Formula	System	Method	Remark	ΔE_diss(0 K) [eV]
the gas-phase dissociation Mn(SiH3)(CO)5⁺ → Mn(CO)5⁺ + SiH3	-	ωB97M-V//ωB97X-D3(BJ)	not checked against measurements; far from the other functionals; the double hybrid and the other functionals disagree	1.43
gas-phase dissociation Pt(MeCp)Me2(NH2)⁺ → PtMe2(NH2) + MeCp⁺	-	ωB97M-V//ωB97X-D3(BJ)	not checked against measurements; a ground state's spin is unsure	3.72
the gas-phase dissociation AsCl2(hmds)⁺ → AsCl2 + hmds⁺ (rearranged)	hmds: bis(trimethylsilyl)amido	ωB97M-V//ωB97X-D3(BJ)	not checked against measurements	0.17
gas-phase dissociation Te(OiPr)2⁻ → Te(OiPr) + OiPr⁻	-	ωB97M-V//ωB97X-D3(BJ)	not checked against measurements	1.86
the gas-phase dissociation Ge(hmds)(OH)⁻ → Ge(OH) + hmds⁻	hmds: bis(trimethylsilyl)amido	ωB97M-V//ωB97X-D3(BJ)	not checked against measurements	1.74
gas-phase dissociation Ru(NH2)(hfac)(CO)2⁻ → Ru(hfac)(CO)2 + NH2⁻	hfac: hexafluoroacetylacetonato	ωB97M-V//ωB97X-D3(BJ)	not checked against measurements	3.48
gas-phase dissociation B(NMe2)⁺ → B + NMe2⁺ (rearranged)	-	ωB97M-V//ωB97X-D3(BJ)	not checked against measurements	2.58
gas-phase dissociation AsH(NEtMe)2⁺ → AsH(NEtMe) + NEtMe⁺ (rearranged)	-	ωB97M-V//ωB97X-D3(BJ)	not checked against measurements	0.20
gas-phase dissociation Mo(NH3)⁻ (in loosely held pieces) → Mo⁻ + NH3	-	ωB97M-V//ωB97X-D3(BJ)	not checked against measurements	0.20
gas-phase dissociation TeH(OtBu)⁻ → Te(OtBu)⁻ + H	-	ωB97M-V//ωB97X-D3(BJ)	not checked against measurements	1.50
gas-phase dissociation ScCl2(NHtBu)⁻ → ScCl2 + NHtBu⁻	-	ωB97M-V//ωB97X-D3(BJ)	not checked against measurements; unsure, as CCSD(T) disagrees	4.56
gas-phase dissociation Mg(SiMe3)2⁺ → Mg(SiMe3) + SiMe3⁺	-	ωB97M-V//ωB97X-D3(BJ)	not checked against measurements	1.80
gas-phase dissociation of SbCl2(NiPr2)⁺ into SbCl2 + rearranged NiPr2⁺	-	ωB97M-V//ωB97X-D3(BJ)	not checked against measurements; the ion is at best metastable	-0.78
gas-phase dissociation NbHEt4⁻ → NbHEt3 + C2H5⁻	-	ωB97M-V//ωB97X-D3(BJ)	not checked against measurements	3.05
the gas-phase dissociation Co(C2Me2)(CO)2(NO)⁻ → Co(C2Me2)(CO)2⁻ + NO	C2Me2: 2-butyne	ωB97M-V//ωB97X-D3(BJ)	not checked against measurements; the double hybrid and the other functionals disagree; spin-contaminated	0.51
gas-phase dissociation NbCl5(NCMe)⁺ → NbCl4(NCMe) + Cl⁺	NCMe: acetonitrile	ωB97M-V//ωB97X-D3(BJ)	not checked against measurements	6.34